Computed values

1. (100)-oriented BiKRb₂F₆ surface (space group Fm3̄m), terminated by KBiF₄ over F, from the bulk band edges: HSE ionization energy 5.0 eV
2. silicon disulfide (SiS₂) (space group P2₁/c), (100) surface, terminated by S over S and Si, from the bulk band edges: r2SCAN+rVV10 ionization energy 6.8 eV
3. Ru₂Si (space group Pnma), dilute-limit Au incorporation: r²SCAN (remark: it replaces Ru; with a chemical potential of 0.0 eV for the replaced atom) heat of solution with respect to the pure elemental solute 1.01 eV
4. BiMgBaI (space group R3̄m): r2SCAN+rVV10 exfoliation energy (E_exf) 10.4 meV Å⁻², exfoliation energy 27 meV per atom, monolayer ionization energy 5.35 eV
5. (100)-oriented Co₃Mn₅ surface (space group Cmmm), terminated by Mn₃Co over Mn₂Co₂ and, on the other side, terminated by Mn₂Co₂ over Mn₃Co: r²SCAN average surface energy 2.31 J/m², mean tensile surface stress averaged over in-plane directions -0.4 N/m
6. nickel metaphosphate (NiP₂O₆) (space group C2/c), (111̄) surface, terminated by O (out of PO) over P, O, O (out of NiO), O and 2 O, from the bulk band edges: r2SCAN+U ionization energy 9.6 eV
7. Sc4In2O9 (space group P-3c1), Cr on Sc's site, site 4d at 1/3 2/3 0.31: r2SCAN with HSE06 band edges transition level ε(2+/3+) measured from the VBM 1.04 eV, transition level ε(2+/3+) measured down from the CBM 4.39 eV, transition level ε(+/2+) measured from the VBM 1.31 eV, transition level ε(+/2+) measured down from the CBM 4.12 eV, transition level ε(0/+) measured from the VBM 1.85 eV, transition level ε(0/+) measured down from the CBM 3.58 eV
8. (102)-oriented ZnCdMg₂S₄ surface (space group I4̄2m), terminated by ZnCdMg2S4 over ZnCdMg2S4, from the bulk band edges: HSE ionization energy 7.0 eV